Computed values

4-atom Au cluster on the W(110) surface, before reaction with the surface | RPBE (remark: the same calculation in r2SCAN+rVV10 missed its lab check; a larger cell may hold a lower, longer shape) | energy of the heaped or upright form less the flat-lying form 0.65 eV
fluorite-type CoSi2 (Fm-3m), Ir on Co's site | PBEsol (remark: not checked against measurements) | change in defect formation energy at -1.5% volumetric strain under hydrostatic deformation 150 meV | change in defect formation energy at +1.5% volumetric strain under hydrostatic deformation -141 meV | formation energy shift under -2% in-plane biaxial strain on (001) 141 meV | formation energy shift under +2% in-plane biaxial strain on (001) -159 meV | strain-induced shift in formation energy, uniaxial stress along [100], ε = -1% 22 meV | strain-induced shift in formation energy, uniaxial stress along [100], ε = +1% -25 meV
amorphous InGaZnO4, O atom (bonded to 1 In, 1 Ga and 2 Zn; 3.21 Å from the defect) at interstitial H (charge +1; as a hydroxyl; nearest metals Ga at 2.4 Å, Zn at 2.5 Å, Zn at 2.7 Å, Zn at 2.8 Å and Ga at 3.0 Å) | LAK on r2SCAN geometries (remark: such values missed their lab check; a learned potential made the glass) | nuclear quadrupole coupling constant C_Q of ¹⁷O -3.03 MHz
hydroxylated (-111) face of monoclinic-phase HfO2 bearing 2.3 terminal and 2.3 bridging OH groups per square nanometer, O atom (bonded to H and O; donating an H bond to O) of intact adsorbed H2O2, surface concentration Γ = 0.76 nm⁻² | PBEsol ΔSCF on r2SCAN+rVV10 geometries (remark: not checked against measurements; less sure, as electrons probably drifted into a level that the hole pulls down) | ΔEB(O 1s) relative to gas-phase H2O2 (O bonded to H and O) -2.58 eV
1,3-CHD/Ru(10-15), chd: 1,3-cyclohexadiene | RPBE//rev-vdW-DF2 (remark: the same calculation in rev-vdW-DF2 missed its lab check on binding energies) | free energy of adsorption with harmonic vibrational contributions at 200 °C and 10 Pa -0.28 eV | free energy of adsorption with harmonic vibrational contributions at 300 °C and 10 Pa -0.01 eV | free energy of adsorption with harmonic vibrational contributions at 400 °C and 10 Pa 0.26 eV
breakup of a C6 chain into 2 CCC units (all species adsorbed) on the (321) face of molybdenum, chain-C6: a chain of bare carbon atoms | optB88-vdW//rev-vdW-DF2 (remark: the same calculation in rev-vdW-DF2 missed its lab check) | forward activation barrier from the adsorbed reactant 0.92 eV
monoclinic (P21/c) ZrO2 with Lu on 6.25% of the cation sites and Nb on 6.25% of the cation sites, stress-free, one quasi-random Zr28Lu2Nb2O64 cell | r2SCAN+rVV10 (remark: not checked against measurements) | shortest pseudocubic lattice parameter 5.124 Å | median of the three pseudocubic lattice parameters 5.232 Å | max(apc, bpc, cpc) 5.285 Å
β-Si3N4, hydrogen at an interstitial site (H_{i}), spin-polarized, total moment 0 μB at charge state +1 and 1 μB at charge state 0, not the lowest-energy structure but a metastable one at charge state +1 | r²SCAN (remark: a lower electronic state was found; one charge is never the lowest (negative U); one vibration describes it poorly; such barriers missed their lab check, and real ones can be far lower) | classical h⁺ capture barrier (CCD curve crossing, q_initial = 0) 0.28 eV
wurtzite-phase AlN(0001) layer between two nickel (110) contacts held at the same potential, 8 cation planes in the film, lattice mismatch taken up by straining the fcc nickel, sharp-interface monodomain model | PBEsol on r2SCAN+rVV10 geometries (remark: the same calculation in HSE06 missed its lab check) | electron barrier height for polarization directed away from the interface 2.85 eV | electron barrier height for polarization directed toward the interface 2.33 eV | EF − EV at the interface that the polarisation points away from 1.35 eV | hole barrier Φh at the interface with positive bound polarization charge 1.87 eV
dried amorphous SiO2, with strained, exposed Si and 1.4 free OH per nm², C atom (in C2H5S; bonded to 3 H and C) of reacted EtSH (split into C2H5S (on Si) and H (on O)), coverage 0.69 per nm² | PBEsol ΔSCF on r2SCAN+rVV10 geometries (remark: its lab check passed, but had no case like this; one small patch, and a learned potential made the glass; the surface is metastable, as it has a lower form; other products may be lower) | binding energy Eb of the carbon 1s level with respect to the vacuum level of the surface without adsorbates (calibrated to one measured line) 289.97 eV
P(NH2) + H⁻ channel of DEA to gaseous PH(NH2) | B2GP-PLYP-D3(BJ)//ωB97X-D3(BJ) (remark: not checked against measurements; a structure keeps a stray imaginary mode; a ground state's spin is unsure) | thermodynamic threshold (T = 0 K) 2.64 eV
C (Fd-3m), interstitial Mg, neutral | r2SCAN + T-matrix and Boltzmann transport (remark: this method missed its lab check; rough, as it's largely extrapolated to long waves) | κ_lat(300 K) at a defect concentration of 1×10²¹ cm⁻³ 165 W/m-K
OH adsorption on Si(100)-2×1 with a single H on each atom of every dimer, not dissociated, surface concentration 0.85E14 cm-2 | HSE06-D3//r2SCAN+rVV10 (remark: not checked against measurements; a bond of the surface opens) | binding energy to the surface (negative if bound) -2.49 eV
a-In–Ga–Zn–O with cation ratio In:Ga:Zn = 3:2:1, O atom (neighbours Zn at 1.99 Å (which has 4 O), In at 2.16 Å (5 O), In at 2.17 Å (6 O), In at 2.46 Å (3 O); 2.4 Å from the defect) at an O vacancy (charge 0; the missing O was bonded to 3 In and 1 Ga; nearest metals In at 1.4 Å, Ga at 2.1 Å, In at 2.3 Å, In at 2.6 Å and Zn at 3.3 Å) | LAK on r2SCAN geometries (remark: such values missed their lab check; a learned potential made the glass; it may ionize in a larger cell; the sign means little, as η is near 1) | nuclear quadrupole coupling constant C_Q of ¹⁷O -2.16 MHz | electric field gradient asymmetry parameter 0.88
sapphire (Al2O3), aluminum-site vacancy (VAl), charge 0, spin 3/2, about C3 symmetry, nucleus: Al with 6 O at 1.82 to 1.98 Å, 1.93 Å from the atom with the most spin, mean of 3 alike | PBEsol on HSE06 geometries (remark: the ground state is unsure; the isotropic part lacks core polarization) | isotropic ²⁷Al HFCC -6.23 MHz | axial hyperfine coupling constant b of ²⁷Al with A∥ = a + 2b 0.34 MHz
indium zinc oxide (amorphous, 1 In per 1 Zn), In atom (bonded to 5 O; 3.24 Å from the defect) at interstitial H (charge -1; as H on metal; nearest metals In at 1.8 Å, Zn at 2.3 Å, Zn at 2.6 Å, Zn at 2.7 Å and In at 3.2 Å) | r²SCAN (remark: such values missed their lab check, which had only other elements; a learned potential made the glass; usually not the lowest form at this charge) | C_Q(¹¹⁵In) -166 MHz | electric field gradient asymmetry parameter 0.72
the reaction Ti(NH2)Br3* → TiBr3* + NH2* on N/Ti-terminated TiN(100) | rev-vdW-DF2 | length of the breaking Ti-N bond in the transition state 4.18 Å | ν‡ (magnitude of the imaginary frequency, fixed slab) 71 1/cm | net adsorbate charge at the transition state from Bader analysis -0.86 e | ΔZPE‡ (forward) -0.05 eV
atomic N adsorbed on clean Pt(111), at an adsorbate coverage of 0.94 per square nanometre | r2SCAN+rVV10 (remark: this method missed its lab check; the program warned about an electronic state) | binding energy to the surface (negative if bound) -4.64 eV | binding energy relative to ½ N2 (negative = more stable than ½ N2) 0.16 eV
gaseous IrHF, name: fluorohydridoiridium | ωB97M-V without VV10//ωB97X-D3(BJ) (remark: a ground state's spin is unsure) | permanent dipole moment (PDM) 3.18 D
bare Cu(111) surface, reaction HfCp(NMe2)3 → C11H22HfN3* + H* (by C-H scission; HfCp(NMe2)3 = (cyclopentadienyl)tris(dimethylamido)hafnium) at a full inhibitor layer of aniline (bound by aniline → C6H6N* + ½ H2; 5.4 per nm²), less one molecule per cell,, slab cell with a surface area of 1.48 nm² | optB88-vdW//r2SCAN+rVV10 (remark: not checked against measurements; an unconfirmed saddle) | transition-state energy relative to the separated reactants 1.60 eV | activation barrier from the adsorbed state 2.43 eV | inhibitor-induced shift in transition-state energy (inhibited minus uninhibited surface, each at its best site) 2.14 eV
a-In–Ga–Zn–O with cation ratio In:Ga:Zn = 4:2:3, In atom (bonded to 5 O at 2.12 to 2.36 Å), quenched sample no. 5, free of defects | r²SCAN (remark: such values missed their lab check, which had only other elements; a learned potential made the glass) | C_Q(¹¹⁵In) 268 MHz | electric field gradient asymmetry parameter 0.55
Ru-substituting Al at the [001] symmetric tilt Σ5 (210) grain boundary in CsCl-type RuAl, replacing Ru at a distance of 0.5 Å from the grain-boundary plane, 1.19 nm² per antisite atom | r²SCAN (remark: not checked against measurements) | segregation energy E_seg (zero: solute substituting in bulk RuAl, negative: bound) -0.13 eV